rhombohedral Sc2GaAlO6 in R3, neutral Al vacancy (V_Al), calculated in a cell of 40 atoms
functional: GGA-PBE
net μ_spin per cell: 3 μ_B
max. atomic spin moment ms: 0.424 μ_B